tetragonal CuTiHf (space group #107) (-3% axial strain in the [100] direction) was studied in PET-OMat-S (machine-learned potential), where its volume per atom equals 16.9 A^3/atom. Within DFT (r2SCAN), tetragonal AlHg₂NaS₄ (space group #121) is found to have a hole effective mass mh* harmonically averaged over directions of 0.652 m₀. orthorhombic VTa₅ (space group #65) ((010)-plane biaxial strain: +1.5%) was studied in hybrid DFT (HSE06), where its volume per atom equals 17.6 A^3/atom. Within DFT-PBEsol, KSe8 (space group I-4m2) (remark: doubtful: it relaxed to a cell whose proportions differ from the given one's by over 8%) is found to have a N(E) within ~0.4 eV of EF of 0.414 states/eV per atom and a Γ-point frequency of the computational cell's topmost phonon branch of 294.2 cm-1.